Simulation summary

According to WC, Sn substituting for Ga in Ga₃Al₃As₃SbP₂ [P31m, No. 157] (1 in 9) (remark: doubtful: it includes the strain energy of another functional's geometry) has a substitution energy of 1.19 eV.
According to GGA-PBEsol, H substituting for O in cubic Ag₂O [Pn3̄m, No. 224] (1 in 8) (remark: doubtful) has a substitution energy of 0.77 eV.
According to MACE-MPA-0 (machine-learned potential), S substituting for N (site 2 of 2) in Ti₄CN₃ [P4/mmm, No. 123] (1 in 12) has a substitution energy of 2.39 eV.
According to GGA-PBEsol, Ag substituting for Cd in Nb₂Cd₃P₄ [P4̄3m, No. 215] (1 in 12) has a substitution energy of -0.15 eV.
At the GGA-PBEsol level, As substituting for Si (5-fold site) in LaIrSi3 [I4mm] (1 in 15) shows a substitution energy of 0.02 eV.
According to SevenNet-0 (machine-learned potential), Sr substituting for Ba in cubic BaSnO3 [Pm-3m] (1 in 8) has a substitution energy of 0.07 eV.
At the MACE-MPA-0+D3(BJ) (machine-learned potential) level, In substituting for Hg (site 1 of 2) in ordered Hg₀.₅Zn₀.₅S [P3m1, No. 156] (1 in 8) shows a substitution energy of -1.08 eV.
At the r²SCAN level, Nb substituting for Mo in Na2MoO4 [I41/amd] (1 in 4) shows a substitution energy of 0.91 eV.
According to r2SCAN+rVV10, Ca substituting for Na in elpasolite Cs₂NaInF₆ (1 in 4) (remark: doubtful: it includes the strain energy of another functional's geometry) has a substitution energy of -0.45 eV.
According to GGA-PBE, Ga substituting for Co in CoCl₂ [I4̄2d, No. 122] (1 in 10) has a substitution energy of -0.71 eV.
According to r2SCAN+rVV10, N substituting for O (site 1 of 4) in CdSn₅O₆ [Pmm2, No. 25] (1 in 12) (remark: doubtful: it includes the strain energy of another functional's geometry) has a substitution energy of 3.45 eV.
At the MACE-MPA-0 (machine-learned potential) level, Pb substituting for Al in Ga3AlO6 [R3] (1 in 4) shows a substitution energy of 6.98 eV.
At the GGA-PBE level, Bi substituting for Sn in ordered HfSn₀.₅Si₀.₅O₄ [I4̄m2, No. 119] (1 in 4) (remark: doubtful: it includes the strain energy of another functional's geometry) shows a substitution energy of 2.92 eV.
At the GGA-PBEsol level, Bi substituting for Zr in rutile-type ZrO2 [P42/mnm] (1 in 8) shows a substitution energy of 7.82 eV.
According to AM05, Cl substituting for Te in rock-salt LaTe [Fm3̄m, No. 225] (1 in 16) (remark: doubtful: it includes the strain energy of another functional's geometry) has a substitution energy of 0.00 eV.
According to PET-MAD-S 1.6 (machine-learned potential), Sb substituting for Ge (site 2 of 2) in Si₄CGe₃ [Amm2, No. 38] (1 in 12) has a substitution energy of 0.97 eV.
According to GGA-PBE, an Ag substitutional in Pd (1 in 27) has a substitution energy of -0.05 eV.
At the rev-vdW-DF2 level, P substituting for Se (site 2 of 2) in PtPdSe₄ [P2₁/c, No. 14] (1 in 16) shows a substitution energy of -0.24 eV.
At the rev-vdW-DF2 level, Mg substituting for Sb in ScGe₂SbTe₅ [P3m1, No. 156] (1 in 4) (remark: doubtful) shows a substitution energy of -1.24 eV.
At the PBE+D3(BJ) level, Se substituting for S (site 4 of 4) in Mo₃ReS₈ [Pmm2, No. 25] (1 in 16) shows a substitution energy of 0.48 eV.
At the DFT-LDA level, Te substituting for As (site 2 of 7) in ordered In₀.₇₅Ga₀.₂₅P₀.₁₂₅As₀.₈₇₅ [Pm, No. 6] (1 in 14) (remark: doubtful: it includes the strain energy of another functional's geometry) shows a substitution energy of 0.40 eV.
According to PET-OMAD-S (machine-learned potential), Mg substituting for In in LuAu2In [Fm-3m] (1 in 8) has a substitution energy of -0.44 eV.
At the SevenNet-l3i5 (machine-learned potential) level, a Bi substitutional in simple cubic Ge [Pm3̄m, No. 221] (1 in 32) shows a substitution energy of 0.48 eV.
At the PET-MAD-S 1.6 (machine-learned potential) level, Ge substituting for Si (site 3 of 4) in ordered Ba₀.₇₅Sr₀.₂₅Si₂ [C2/m, No. 12] (1 in 24) shows a substitution energy of -0.20 eV.
According to SevenNet-l3i5 (machine-learned potential), B substituting for Si (site 2 of 3) in TiSiC₂ [P3m1, No. 156] (1 in 9) has a substitution energy of 2.19 eV.
At the GGA-PBEsol level, Sr substituting for Y in YAlO3 [Imma] (1 in 8) shows a substitution energy of 3.91 eV.
According to PBE+rVV10L, a Pb substitutional (site 2 of 2) in dhcp Al (1 in 36) (remark: doubtful: it includes the strain energy of another functional's geometry) has a substitution energy of 1.57 eV.
At the SevenNet-l3i5 (machine-learned potential) level, Ge substituting for Al (site 2 of 2) in D022 VAl₃ (1 in 27) shows a substitution energy of 0.15 eV.
According to MACE-MPA-0 (machine-learned potential), Fe substituting for Co in YCo₂B₂ [I4/mmm, No. 139] (1 in 10) has a substitution energy of 0.20 eV.
According to PET-OMAD-S (machine-learned potential), Bi substituting for Ge (site 2 of 2) in ordered Ge₀.₃₇₅Si₀.₆₂₅ [Pmm2, No. 25] (under +1.5% of biaxial strain in the (001) plane, 1 in 12) has a substitution energy of 1.32 eV.
At the r²SCAN level, B substituting for C in SiC [I4/mmm] (under +2% of biaxial strain in the (001) plane, 1 in 16) (remark: doubtful: it includes the strain energy of another functional's geometry) shows a substitution energy of 1.16 eV.
At the RPBE level, Zn substituting for Co in CoWP [Pnma, No. 62] (1 in 8) (remark: doubtful: it includes the strain energy of another functional's geometry) shows a substitution energy of 2.70 eV.